When SnGe$_{3}$RuP$_{4}$ (P1, triclinic) is calculated with PET-MAD-S 1.6 (machine-learned potential), the polycrystalline transverse sound velocity is 3.418 km s⁻¹ and the Debye temperature (elastic) is 421.3 K. When NbTa$_{2}$Ru$_{3}$ (Cmmm, orthorhombic) is calculated with HSE06 hybrid DFT, the polycrystalline transverse sound velocity is 2.774 km s⁻¹ and the Debye temperature (elastic) is 368.2 K. We ran DFT (PBEsol) on Ca$_{2}$TaN$_{3}$ (C2/c, monoclinic) and found that its polycrystalline transverse sound velocity is 3.118 km s⁻¹ and its Debye temperature (elastic) is 420.7 K. When Mg$_{2}$CdSc$_{6}$Zn$_{3}$ (Cmmm, orthorhombic) is calculated with PET-MAD-S 1.6 (machine-learned potential), the polycrystalline transverse sound velocity is 2.990 km s⁻¹ and the Debye temperature (elastic) is 361.2 K. We ran DFT (PBEsol) on TlRbBi$_{2}$S$_{4}$ (C2, monoclinic) and found that its polycrystalline transverse sound velocity is 1.189 km s⁻¹ and its Debye temperature (elastic) is 127.9 K. When Pt$_{3}$SiGe (Cmcm, orthorhombic) is calculated with PET-OMat-S (machine-learned potential), the polycrystalline transverse sound velocity is 1.934 km s⁻¹ and the Debye temperature (elastic) is 257.7 K. We ran DFT (PBEsol) on Na$_{3}$GaP$_{2}$O$_{8}$ (C2/m, monoclinic) and found that its polycrystalline transverse sound velocity is 3.645 km s⁻¹ and its Debye temperature (elastic) is 540.7 K. When ordered Al$_{0.5}$In$_{0.5}$VO$_{4}$ (C2/m, monoclinic) is calculated with DFT (PBEsol), the polycrystalline transverse sound velocity is 3.590 km s⁻¹ and the Debye temperature (elastic) is 517.0 K. When Na$_{3}$Sr$_{2}$CaAsSb$_{2}$ (Amm2, orthorhombic) is calculated with PET-OMat-S (machine-learned potential), the polycrystalline transverse sound velocity is 2.183 km s⁻¹ and the Debye temperature (elastic) is 232.8 K. When ordered Mg$_{0.25}$Cd$_{0.25}$Zn$_{0.5}$Se (Pmm2, orthorhombic) is calculated with DFT (PBEsol), the polycrystalline transverse sound velocity is 2.028 km s⁻¹ and the Debye temperature (elastic) is 233.0 K. We ran SevenNet-0+D3(BJ) (machine-learned potential) on Cd$_{4}$Hg$_{2}$Se$_{2}$Te$_{3}$S (C2, monoclinic) and found that its polycrystalline transverse sound velocity is 1.142 km s⁻¹ and its Debye temperature (elastic) is 122.5 K. When ordered K$_{0.25}$Na$_{1.75}$Se (P-43m, cubic) is calculated with PET-OMAD-S (machine-learned potential), the polycrystalline transverse sound velocity is 2.091 km s⁻¹ and the Debye temperature (elastic) is 230.3 K. When Ca$_{8}$CoPt (Fm-3m, cubic) is calculated with MACE-MPA-0 (machine-learned potential), the polycrystalline transverse sound velocity is 2.240 km s⁻¹ and the Debye temperature (elastic) is 225.6 K. We ran HSE06 hybrid DFT on Ge$_{2}$Sn$_{4}$SiC (Amm2, orthorhombic) and found that its polycrystalline transverse sound velocity is 2.618 km s⁻¹ and its Debye temperature (elastic) is 296.4 K. When SrAg$_{2}$SiS$_{4}$ (I222, orthorhombic) is calculated with DFT (PBEsol), the polycrystalline transverse sound velocity is 2.071 km s⁻¹ and the Debye temperature (elastic) is 250.4 K. We ran DFT (PBEsol) on ordered ZnSnSb$_{0.5}$P$_{1.5}$ (C2, monoclinic) and found that its polycrystalline transverse sound velocity is 2.660 km s⁻¹ and its Debye temperature (elastic) is 304.6 K.